Simulation summary

trigonal CaNi₄S₂O₆ (P3̄m1) was studied in HSE03 (remark: doubtful: the cell and its end members may not have kept one structure), where its mixing energy relative to CaNi₄O₈ and CaNi₄S₈ in the R3̄m structure equals 69.50 meV per atom.